We ran ωB97M-V//ωB97X-D3(BJ) on the unimolecular decomposition CoF<sub>2</sub>Cl⁻ → Cl⁻ + CoF<sub>2</sub> in vacuum (remark: not checked against measurements) and found that its dissociation energy at 0 K is 2.43 eV.
When AlF3 adsorbed on Mo(321) is calculated with RPBE//rev-vdW-DF2 (remark: the same calculation in rev-vdW-DF2 missed its lab check on binding energies), the adsorption Gibbs free energy ΔG<sub>ads</sub>(T, p) at T = 200 °C and p = 10 Pa, harmonic approximation is -0.72 eV, the adsorption Gibbs free energy ΔG<sub>ads</sub>(T, p) at T = 300 °C and p = 10 Pa, harmonic approximation is -0.47 eV and the adsorption Gibbs free energy ΔG<sub>ads</sub>(T, p) at T = 400 °C and p = 10 Pa, harmonic approximation is -0.23 eV.
We ran optB88-vdW//rev-vdW-DF2 on CH<sub>3</sub>NH* → CH<sub>2</sub>NH* + H* on Al/Ni-terminated NiAl(110) (remark: the same calculation in rev-vdW-DF2 missed its lab check) and found that its reaction barrier measured from the adsorbed reactant is 1.11 eV.
We ran harmonic transition-state theory on rev-vdW-DF2 on the reaction Ir(EtCp)(CO)2* + H* → Ir(CO)2* + EtCpH* on Ir(111) (EtCpH: 1-ethylcyclopentadiene) (remark: this method missed its lab check on barriers; the saddle is only one stage's, and another may be higher; DFT didn't follow the whole path) and found that its common logarithm of the rate constant of the forward reaction in s⁻¹ per site, at 200 °C and unit coverages is -3.7, its common logarithm of the rate constant of the forward reaction in s⁻¹ per site, at 300 °C and unit coverages is -0.9, its common logarithm of the rate constant of the forward reaction in s⁻¹ per site, at 400 °C and unit coverages is 1.0 and its log10 of the backward rate constant in site⁻¹ s⁻¹ at 300 °C and unit coverages is 1.2.
When Br on O's site in HfZrO4 [Cmmm] (on the 4g site with 1 Hf + 2 Zr neighbours at a mean 2.10 Å) is calculated with r²SCAN, the Q<sub>Bader</sub>(Br), q = +1 is -0.61 e.
When the gas-phase dissociative electron attachment e⁻ + GaH(OtBu) → GaH + OtBu⁻ is calculated with ωB97M-V//ωB97X-D3(BJ) (remark: not checked against measurements), the 0 K thermochemical limit for the reaction is 0.55 eV.
When nitrogen incorporated in place of oxygen in the amorphous InGaZnO<sub>4</sub> network (first shell of the O site before the defect is introduced: Ga at 1.83 Å, In at 2.11, 2.18 and 2.27 Å) is calculated with HSE06 (relaxed in HSE06) (remark: a learned potential made the glass; not checked against measurements, and a related check on crystals missed; one site in one model), the (+/0) donor level below the conduction band is 0.62 eV, the (0/-) acceptor level below the conduction band is 1.26 eV, the (+/-) transition level above the valence band is 1.58 eV, the (+/0) donor level above the valence band is 1.90 eV and the (0/-) acceptor level above the valence band is 1.26 eV.
When the Sc + Mn system (two neutral atoms in free space) (in the lowest electronic state located) is calculated with scalar-relativistic r2SCAN, the ε<sub>HOMO</sub>(R = 0.2 Å) is -3.62 eV, the ε<sub>HOMO</sub>(R = 0.25 Å) is -3.18 eV, the ε<sub>HOMO</sub>(R = 0.3 Å) is -4.26 eV, the ε<sub>HOMO</sub>(R = 0.35 Å) is -4.03 eV, the ε<sub>HOMO</sub>(R = 0.4 Å) is -3.76 eV and the ε<sub>HOMO</sub>(R = 0.45 Å) is -3.52 eV.
When the reaction Si-C + H2O → Si-OH + H-C of one molecule with one Si-C bond in amorphous SiOCN with 11% H (modelled as Si40O40N18C10H14) (at one 1.88 Å bond picked as typical, with the attacked Si bonded to 2 O, 1 N and 1 C, and the leaving C to 4 Si at angles of 105°, 111° and 122° to the bond, at the transition state) is calculated with r2SCAN+rVV10 (remark: the glass is a bond-switching model), the imaginary frequency ν‡ with the rest of the glass network frozen is 903 1/cm, the Si–C distance (attacked atom to leaving atom) is 2.31 angstrom, the interatomic distance from the attacked Si center to the O of the reacting molecule is 1.77 angstrom, the separation between the incoming molecule's O and the transferred H is 1.26 angstrom and the distance of the transferred hydrogen atom from the leaving carbon atom is 1.29 angstrom.
We ran ωB97M-V/SMD//B3LYP-D4 on Ga-As bond breaking by OH⁻(aq) in GaAs modeled as a Ga(OH)<sub>2</sub>(H<sub>2</sub>O)-AsH<sub>2</sub> cluster (4 more waters included explicitly, 1 mol dm⁻³ etchant, proceeds by hydrolysis) (remark: this method missed its lab check; includes the metal's uptake of water; the metal may hold too few waters) and found that its Gibbs free energy of the reactant complex relative to the separated reactants at 25 °C is -50.4 kJ/mol, its Gibbs energy of the intermediate relative to the separated reactants (with the bond broken and no new group other than water on the metal, 25 °C) is 21.0 kJ/mol, its relative Gibbs energy of TS2 (hydrogen transfer, 25 °C, separated reactants as zero) is 25.5 kJ/mol and its Gibbs energy ΔG of the post-reactive complex relative to the reactants at infinite separation (25 °C) is -47.3 kJ/mol.
We ran RPBE ΔSCF on r2SCAN+rVV10 geometries on a surface Ti atom (bonded to H and 8 Si, and to C and Mg of the adsorbate; level with the adsorbate-free surface's top heavy atom) beside intact adsorbed MgCp2 on clean (001) face of TiSi<sub>2</sub> in the C54 structure (surface coverage 0.64 nm⁻²) (remark: its lab check passed, but had no case like this; the thin slab distorts; the surface is metastable, as it has a lower form; partly dissociated, with a bond stretched by over 18%) and found that its Ti 2p3/2 relative binding energy (substrate line set to zero) is 0.57 eV.
When monolayer SnSe in the SnS structure (at +4% strain along the armchair axis with the other axis held, in a form with the polar displacement turned along the zigzag axis, on the polar form's lattice) is calculated with r²SCAN (remark: not checked against measurements), the relative energy (polar phase set to zero) is 266.14 meV per 4-atom cell.
When chromium on a titanium site at an I2-type (0001) stacking fault in Ti [P6<sub>3</sub>/mmc] is calculated with r²SCAN (remark: this method missed its lab check; this method probably overstates the magnetism), the Δγ per 1% of sites (dilute random solution estimate) is -9.7 mJ/m².
We ran HSE06 (relaxed in HSE06) on Cl_O in amorphous In-Ga-Zn-O (In:Ga:Zn = 2:2:1) (on a threefold O site with Ga (1.82, 1.86 Å) and Zn (1.95 Å) neighbors in the defect-free host, Fermi energy at the conduction band edge, with respect to ½Cl<sub>2</sub> and ½O<sub>2</sub>) (remark: a learned potential made the glass; not checked against measurements; one site in one model) and found that its energy required to form the defect in charge state +1 is 2.09 eV.
We ran PBEsol on HSE06 geometries on the complex formed by a Pt substitutional and an As substitutional in diamond cubic Si [Fd-3m] (charge 0, spin 1/2, about Cs symmetry, nucleus: Si with 4 Si at 2.35 to 2.36 Å, 3.85 Å from the atom with the most spin, mean of 2 alike) and found that its Voronoi spin population of the atom is 0.037 electrons.
When a C atom (bonded to 2 H, O and C; one of 2 alike) of gaseous ethylene glycol (gas phase, single molecule) is calculated with r2SCAN ΔSCF on r2SCAN+rVV10 geometries, the C 1s core-electron binding energy (CEBE) relative to vacuum after calibration to a single measured line is 292.30 eV, the C 1s binding energy shift relative to C bonded to 4 H in gas-phase CH<sub>4</sub> is 1.46 eV, the initial-state contribution to the carbon 1s chemical shift from carbon with 4 bonded hydrogen neighbours in CH<sub>4</sub> vapour is 1.83 eV and the final-state contribution to the C 1s core-level shift relative to C bonded to 4 H in gas-phase CH<sub>4</sub> is -0.37 eV.
We ran PBEsol (partly with r2SCAN force constants) + T-matrix and Boltzmann transport on Al substituting for C in 4H-SiC [P6<sub>3</sub>mc] (4H, C(h) site, charge state +1, 2 unpaired electrons, free-carrier scattering neglected, defect concentration 1×10²⁰ cm⁻³) (remark: the same calculation in r2SCAN missed its lab check on dopants that give free carriers; leaves out scattering by the defect's spin or reorientation; from a small supercell, whose images affect the defect strongly; sensitive to a small gap between the defect's levels) and found that its mean phonon-defect scattering rate at 2 THz (mass perturbation only) is 0.024 ns⁻¹, its mean phonon-defect scattering rate at 3 THz (mass perturbation only) is 0.13 ns⁻¹, its mean phonon-defect scattering rate at 4 THz (mass perturbation only) is 0.45 ns⁻¹, its mean phonon-defect scattering rate at 6 THz (mass perturbation only) is 3.3 ns⁻¹, its mean phonon-defect scattering rate at 8 THz (mass perturbation only) is 18 ns⁻¹ and its mean phonon-defect scattering rate at 12 THz (mass perturbation only) is 9.8 ns⁻¹.
We ran PBE0-D3(BJ)//ωB97X-D3(BJ) on the gas-phase reaction Hf(CH3)2Cp2 + SiF(OH)(OSiH3)2 → Hf(OSiF(OSiH3)2)(CH3)Cp2 + CH4 (second reactant: a molecular model of a silanol beside a fluoride; surface modeled: silica) (remark: not checked against measurements) and found that its 298 K activation enthalpy for the singlet channel measured from the separated-reactant asymptote is -2.1 kJ/mol.
When a Zn atom (with a share of the trapped electrons; neighbours O at 1.96, 1.98 and 2.01 Å; nearest metal Zn at 2.39 Å; 6.14 Å from the defect) at interstitial H (charge -1; as a hydroxyl; nearest metals Zn at 2.3 Å, Zn at 2.4 Å, Zn at 2.8 Å, Zn at 2.8 Å and In at 2.8 Å) in amorphous In-Ga-Zn-O (In:Ga:Zn = 5:1:6) is calculated with LAK on r2SCAN geometries (remark: such values missed their lab check; a learned potential made the glass; it may ionize in a larger cell; metals trap two of the electrons, and in HSE06 such forms are almost never as stable as charge +1; includes a lasting rearrangement of the glass), the ⁶⁷Zn C_Q is 11.3 MHz and the electric-field-gradient (EFG) asymmetry η is 0.52.
We ran r2SCAN+rVV10 on r2SCAN geometries on one impact of a neutral 14 eV Ar atom on (0001) facet of a graphite crystal (θ<sub>i</sub> = 60° from the normal, impact parameters b<sub>1</sub> = 1.38 Å and b<sub>2</sub> = 1.31 Å (both top-layer C), T<sub>s</sub> = 0 K, at F<sub>max</sub> on the projectile) (remark: not checked against measurements; one trajectory, not a mean) and found that its potential energy referenced to the undisturbed surface and a distant projectile is 2.52 eV.
We ran LAK on W2NiP3 [C2/m] (r2SCAN structure, axes b < c < a) and found that its resistivity-mean free path product ρλ in the constant-λ approximation (from the orientationally averaged conductivity) is 22.4 ×10⁻¹⁶ Ω m².
We ran r2SCAN+rVV10 on B-doped wurtzite GaN with B on 4.17% of cation sites (ε = +2% (biaxial), (0001) film, Ga<sub>46</sub>B<sub>2</sub>N<sub>48</sub> SQS supercell, collective wurtzite-to-wurtzite inversion via the layered-hexagonal geometry) and found that its V/N<sub>cation</sub> at the transition state is 22.13 Å^3, its axial ratio c/a at the transition state is 1.540 and its calculated band gap E<sub>g</sub> (at the transition state) is 2.3 eV.
When Ga in place of one Nb atom 0.7 Å below the Si-terminated NbSi2(10-12) surface is calculated with rev-vdW-DF2 (remark: this method missed its lab check on pure metals), the formation energy of substitutional Ga at the Nb site relative to GaH<sub>3</sub>(g) − 3/2 H<sub>2</sub>(g) and Nb(s) is 0.03 eV and the ΔE<sub>seg</sub> (this site minus the equivalent site at 4.1 Å depth) is -2.32 eV.
When one Cl-for-Al substitution 2.8 Å deep in RuAl(100) with Al termination is calculated with BEEF-vdW on rescaled rev-vdW-DF2 geometries (remark: the same calculation in rev-vdW-DF2 missed its lab check on pure metals), the E<sub>sub</sub> (Cl from HCl(g) − ½H<sub>2</sub>(g), Al to Al(s)) is 4.87 eV and the ΔE<sub>seg</sub> (this site minus the equivalent site at 5.8 Å depth) is -0.29 eV.